Computed values

Calculations on EuCO3 [R-3c] with r²SCAN+U, with Eu²⁺ and U = 5 eV yield a position of the lowest unoccupied 4f level (r2SCAN+U) of 12.8 eV and a top of the occupied 4f states (r2SCAN+U) of 2.3 eV.
Calculations on monoclinic Eu3Si2Se6 [C2/m, no. 12] with r²SCAN+U, with Eu²⁺ and U = 5 eV yield a position of the lowest unoccupied 4f level (r2SCAN+U) of 10.6 eV and a top of the occupied 4f states (r2SCAN+U) of 0.2 eV.